Calculated properties

We ran GGA-PBEsol on a 2D sheet of tungsten rhenium sulfide (WReS4) (+1% biaxial strain in its plane) and found that its mean distance to the nearest neighbour is 2.383 Å, its height between the outermost atoms is 3.257 Å, its shortest distance from W to its first shell of neighbours is 2.396 Å and its longest distance from W to its first shell of neighbours is 2.445 Å.
When ordered Sn0.25Ge0.75Te (C2/m, no. 12) is calculated with HSE06@PBE, the calculated band gap is 0.31 eV.
We ran GGA-PBE on indium scandium oxide (InScO3) (Pm-3m, no. 221) and found that its Poisson's ratio (Hill average) is 0.360, its longitudinal speed of sound in a polycrystal is 5.838 km/s, its transverse speed of sound in a polycrystal is 2.729 km/s and its elastic Debye temperature is 384.9 K.
When TiSe2O6 (P2_1/c, no. 14) (+3% biaxial strain in the (100) plane, other dimensions held) is calculated with HSE03, the calculated smallest direct gap is 3.704 eV.